DFT results

Formula, Space group, Method, Result
Rh2FeAl, P4/mmm, r2SCAN meta-GGA, rhodium 4d density of states at the Fermi energy per eV per rhodium atom 0.32; iron 3d density of states at the Fermi energy per eV per iron atom 0.31; aluminum 3p density of states at the Fermi energy per eV per aluminum atom 0.059
Cs3HgSn4, Pmmn, r2SCAN meta-GGA, plasma frequency 1.60 eV; rms band velocity at the Fermi level 3.31 ×10⁵ m/s; interconnect figure of merit ρλ 66.2 ×10⁻¹⁶ Ω m²; smallest principal plasma frequency 0.78 eV; largest intraband plasma frequency 2.40 eV; ρλ product along the best axis 29.7 ×10⁻¹⁶ Ω m²